solid Zn(C8H16NS2)2 (C8H16NS2 has SMILES CCCN(C(=S)[S-])C(C)CC), P21/c molecular crystal, primitive cell of 4 formula units, disorder represented by an ordered model by rev-vdW-DF2 (remark: this method missed its lab check on differences between like compounds; this functional's sublimation energies depend on the pseudopotentials) → E_sub (no ZPE or thermal corrections) 178.1 kJ/mol, molar enthalpy of sublimation at T = 298 K 174.5 kJ/mol, crystal dissociation energy into unrelaxed monomers 185.4 kJ/mol, energy change on relaxing an isolated molecule from its crystal geometry -7.3 kJ/mol
solid In(dmap)2Cl, hypothetical molecular crystal, P-1, primitive cell containing 2 f.u., structure prototype: the Ga analog by r2SCAN-D4//rev-vdW-DF2 (remark: the same calculation in rev-vdW-DF2 missed its lab check on differences between like compounds) → E_sub (no ZPE or thermal corrections) 104.1 kJ/mol, ΔH_subl at 298 K (est., static energy less 2RT) 99.1 kJ/mol, D4 dispersion contribution to the static sublimation energy 61.3 kJ/mol